Computed values

r²SCAN+rVV10 predicts that the (02-21) surface plane of Ga2Sc6O (P-3m1, no. 164) has a surface energy of 1.47 J m⁻².